Calculated properties

Calculations on oxygen-vacancy–nitrogen complex near the interface of an amorphous SiO$_{2}$ film on amorphous InGaZnO$_{4}$ (6.4 Å into the a-InGaZnO$_{4}$ from interface 1) with HISS (remark: one site in one model; a metastable level in HSE06; the same calculation in HSE06 missed its lab check) yield a 0/-1 trap level above the valence band edge of amorphous InGaZnO$_{4}$ of 2.45 eV.
With TASK, we obtain for Cu on Ga's site with added H near the interface of amorphous Al2O3 on amorphous InGaZnO4 (1.9 Å into the amorphous InGaZnO4 from interface 1) (remark: one site in one model; the glass itself may hold the carrier; the same calculation in HSE06 missed its lab check) a 0/-1 trap level above the valence band edge of amorphous InGaZnO$_{4}$ of 2.05 eV.